Within r²SCAN+rVV10, Pd incorporated on the Ir sublattice in BiGaIr2Nb2 (space group #43) (sublattice concentration 1/8) (remark: doubtful: it includes the strain energy of another functional's geometry) is found to have a substitutional energy of 1.34 eV.
Within PET-OMat-S (machine-learned potential), S incorporated on the Se sublattice in Zn3BeSe4 (space group #215) (sublattice concentration 1/16) is found to have a substitutional energy of -0.23 eV.